DFT results

At the PBE level, GeSi5N8 [Pm] shows a K0 of 223 GPa.
When Si (R-3) is measured, the bulk modulus is 108 GPa (Si-XII (r8), pressure derivative fixed at 5, compression). At the MACE-MPA-0 (machine-learned potential) level, R8 Si [R-3] (remark: doubtful: this method may have relaxed the cell to another structure than the given one) shows a K0 of 67 GPa.
When unstrained RbCdF3 (cubic perovskite, Pm-3m) is measured, the bulk modulus is 61.4 GPa (298 K, adiabatic, from single-crystal elastic constants, ultrasonic pulse). At the SevenNet-0 (machine-learned potential) level, cubic rubidium cadmium trifluoride [Pm3̄m, #221] (on the lattice of RbMnF3) shows a K0 of 100 GPa.
Experiment gives KCl (Fm-3m) a bulk modulus of 17.5 GPa (rocksalt, 298 K, isothermal, from compiled compressibilities). According to PBEsol, muriate of potash has a K0 of 19 GPa.